{"formula": "CuAu-type In₀.₅Ga₀.₅As", "xc": "HSE06 with spin-orbit coupling", "Eg,dir − Eg (HSE06+SOC) [eV]": 0.00, "HSE06 energy gap without minus with spin-orbit interaction [eV]": 0.12}
{"formula": "monoclinic LaGeS₃", "sg": "P2₁/c, no. 14", "xc": "HSE06 with spin-orbit coupling", "Eg,dir − Eg (HSE06+SOC) [eV]": 0.25, "HSE06 energy gap without minus with spin-orbit interaction [eV]": 0.00}
{"formula": "triclinic NbSe₂Br₂", "sg": "P1̄, no. 2", "xc": "HSE06 with spin-orbit coupling", "Eg,dir − Eg (HSE06+SOC) [eV]": 0.07, "HSE06 energy gap without minus with spin-orbit interaction [eV]": 0.01}
{"formula": "chalcopyrite GaAgTe₂", "xc": "HSE06 with spin-orbit coupling", "Eg,dir − Eg (HSE06+SOC) [eV]": 0.00, "HSE06 energy gap without minus with spin-orbit interaction [eV]": 0.23}
{"formula": "tetragonal CuBiOSe", "sg": "P4/nmm, no. 129", "xc": "HSE06 with spin-orbit coupling", "Eg,dir − Eg (HSE06+SOC) [eV]": 0.03, "HSE06 energy gap without minus with spin-orbit interaction [eV]": 0.42}
{"formula": "rhombohedral Sb₁₄Te₁₃S₈", "sg": "R3̄, no. 148", "xc": "HSE06 with spin-orbit coupling", "Eg,dir − Eg (HSE06+SOC) [eV]": 0.00, "HSE06 energy gap without minus with spin-orbit interaction [eV]": 0.25}
{"formula": "trigonal BiGeTe₃", "sg": "P3̄1m, no. 162", "xc": "HSE06 with spin-orbit coupling", "Eg,dir − Eg (HSE06+SOC) [eV]": 0.00, "HSE06 energy gap without minus with spin-orbit interaction [eV]": 0.67}
{"formula": "monoclinic SbAsTe₃", "sg": "C2/m, no. 12", "xc": "HSE06 with spin-orbit coupling", "Eg,dir − Eg (HSE06+SOC) [eV]": 0.10, "HSE06 energy gap without minus with spin-orbit interaction [eV]": 0.15}
{"formula": "β-As2Te3", "sg": "R-3m", "xc": "HSE06 with spin-orbit coupling", "Eg,dir − Eg (HSE06+SOC) [eV]": 0.03, "HSE06 energy gap without minus with spin-orbit interaction [eV]": 0.12}
{"formula": "Cu2HgSiTe3S", "sg": "Cm", "xc": "HSE06 with spin-orbit coupling", "Eg,dir − Eg (HSE06+SOC) [eV]": 0.12, "HSE06 energy gap without minus with spin-orbit interaction [eV]": 0.11}
{"formula": "rhombohedral AgSbSe₂", "sg": "R3̄m, no. 166", "xc": "HSE06 with spin-orbit coupling", "Eg,dir − Eg (HSE06+SOC) [eV]": 0.69, "HSE06 energy gap without minus with spin-orbit interaction [eV]": 0.04}
{"formula": "monoclinic BaAlO₄B", "sg": "P2₁/c, no. 14", "xc": "HSE06 with spin-orbit coupling", "Eg,dir − Eg (HSE06+SOC) [eV]": 0.25, "HSE06 energy gap without minus with spin-orbit interaction [eV]": 0.01}
{"formula": "Bi3InS6", "sg": "R3m", "xc": "HSE06 with spin-orbit coupling", "Eg,dir − Eg (HSE06+SOC) [eV]": 0.00, "HSE06 energy gap without minus with spin-orbit interaction [eV]": 0.64}
{"formula": "trigonal La₂SbH₃", "sg": "P3̄m1, no. 164", "xc": "HSE06 with spin-orbit coupling", "Eg,dir − Eg (HSE06+SOC) [eV]": 0.49, "HSE06 energy gap without minus with spin-orbit interaction [eV]": 0.10}
{"formula": "rhombohedral ordered Bi₂Se₀.₅S₂.₅", "sg": "R3̄m, no. 166", "xc": "HSE06 with spin-orbit coupling", "Eg,dir − Eg (HSE06+SOC) [eV]": 0.00, "HSE06 energy gap without minus with spin-orbit interaction [eV]": 0.65}
{"formula": "monoclinic InBiO₄", "sg": "P2/c, no. 13", "xc": "HSE06 with spin-orbit coupling", "Eg,dir − Eg (HSE06+SOC) [eV]": 0.00, "HSE06 energy gap without minus with spin-orbit interaction [eV]": -0.04}
{"formula": "monoclinic LaSbS₃", "sg": "P2₁/c, no. 14", "xc": "HSE06 with spin-orbit coupling", "Eg,dir − Eg (HSE06+SOC) [eV]": 0.24, "HSE06 energy gap without minus with spin-orbit interaction [eV]": 0.02}
{"formula": "tetragonal InAgSiSe₄", "sg": "I4̄, no. 82", "xc": "HSE06 with spin-orbit coupling", "Eg,dir − Eg (HSE06+SOC) [eV]": 0.00, "HSE06 energy gap without minus with spin-orbit interaction [eV]": 0.02}
{"formula": "orthorhombic ordered InAs₀.₂₅P₀.₇₅", "sg": "Amm2, no. 38", "xc": "HSE06 with spin-orbit coupling", "Eg,dir − Eg (HSE06+SOC) [eV]": 0.00, "HSE06 energy gap without minus with spin-orbit interaction [eV]": 0.06}
{"formula": "tetragonal CuBiOS", "sg": "P4/nmm, no. 129", "xc": "HSE06 with spin-orbit coupling", "Eg,dir − Eg (HSE06+SOC) [eV]": 0.13, "HSE06 energy gap without minus with spin-orbit interaction [eV]": 0.46}
{"formula": "In3GaP4", "sg": "P-43m", "xc": "HSE06 with spin-orbit coupling", "Eg,dir − Eg (HSE06+SOC) [eV]": 0.00, "HSE06 energy gap without minus with spin-orbit interaction [eV]": 0.04}
{"formula": "orthorhombic HfSr₂S₄", "sg": "Pbam, no. 55", "xc": "HSE06 with spin-orbit coupling", "Eg,dir − Eg (HSE06+SOC) [eV]": 0.00, "HSE06 energy gap without minus with spin-orbit interaction [eV]": 0.01}